Calculated properties

We ran PBEsol ΔSCF on r2SCAN+rVV10 geometries on a surface Zn atom (bonded to 3 O, and to F of the adsorbate; 1.0 Å below the adsorbate-free surface's top heavy atom; one of 3 alike) beside reacted MoF6 (split into F5MoO (with O from the slab, on Zn) and F (on Zn)) on clean (10-10) surface of wurtzite ZnO (coverage 0.75 per nm²) (remark: its lab check passed, but had no case like this; other products may be lower) and found that its core-level Zn 2p3/2 binding-energy shift (relative to the substrate's own line) is 0.20 eV.